DFT results

Q: What does PET-OMat-S (machine-learned potential) give for FeCuSi4 (R-3m)?
A: The lowest optical phonon at the zone centre (negative if imaginary) is 112.2 cm⁻¹.